Computed values

Crystal  System  Functional  Remark  Decadic logarithm of the unimolecular rate constant (s⁻¹) for reaction of the adsorbed complex at 400 °C
(101) face of α-cristobalite (SiO2) bearing 4.9 single silanols (≡Si–OH) per square nanometre  reaction O-AlMe(OH)* + H2O → O-Al(OH)2* + CH4 (co-reactant's ligand exchange; following O-H* + AlMe3 → O-AlMe2* + CH4 and then O-AlMe2* + H2O → O-AlMe(OH)* + CH4; the grafted Al is bonded to one O and one OH of the surface), 1.63 nm² cell  transition-state theory on HSE06-D3(BJ)//r²SCAN+rVV10  r2SCAN+rVV10 missed its lab check on barriers  3.2